Within PET-OMat-S (machine-learned potential), manganese orthosilicate (Mn2SiO4) (Fd-3m, cubic) (remark: not the ground state; without LO-TO splitting) is found to have a highest-frequency Γ mode without LO–TO splitting of 781 cm^-1.
Ga2InHf2N5 (R-3m, rhombohedral) was studied in SevenNet-l3i5 (machine-learned potential) (remark: without LO-TO splitting), where its highest-frequency Γ mode without LO–TO splitting equals 590 cm^-1.
Within MACE-MPA-0 (machine-learned potential), Ga3ScO6 (R3, rhombohedral) is found to have a V/N of 10.5 Å³ per atom.
Within r2SCAN meta-GGA, an atomically thin sheet of H2FeO2 (biaxial strain ε∥ = -1%) is found to have a maximum site-projected spin moment of 3.669 Bohr magnetons.
Within r2SCAN meta-GGA, Cd5S3Se2 (R3m, rhombohedral) (remark: doubtful: it includes the strain energy of another functional's geometry) is found to have an E_form of -0.79 eV atom⁻¹.
Ga3N2P (P3m1, trigonal) was studied in r2SCAN meta-GGA (remark: doubtful: it includes the strain energy of another functional's geometry), where its E_form equals -0.37 eV atom⁻¹.
In2Ga3AsN4 (P1, triclinic) (+0.8% uniaxial strain parallel to [001]) was studied in DFT (PBEsol), where its lattice constant a equals 4.956 Å, its b equals 5.922 Å, its cell parameter along the c axis equals 6.030 Å, its density equals 6.397 g/cm^3, its average nearest-neighbor distance ⟨dNN⟩ equals 2.051 Å and its d_min(As–first shell) equals 2.373 Å.
ZrTi3O8 (Immm) (-1% biaxial strain in the (001) plane) was studied in DFT (PBEsol), where its electron effective mass equals 0.93 m_0.